{"formula": "InHf₃Zr₂N₄", "sg": "Cm, no. 8", "xc": "r2SCAN", "mean nearest-neighbour (NN) distance of hafnium for a coordination number of 3 [Å]": 2.243, "mean nearest-neighbour (NN) distance of zirconium for a coordination number of 3 [Å]": 2.310}
{"formula": "Hf₄Zr₂S₃", "sg": "P-1, no. 2", "xc": "r2SCAN", "mean nearest-neighbour (NN) distance of hafnium for a coordination number of 3 [Å]": 2.589}
{"formula": "HfTa₃C₂", "sg": "C2/m, no. 12", "xc": "r2SCAN", "mean nearest-neighbour (NN) distance of hafnium for a coordination number of 3 [Å]": 2.244}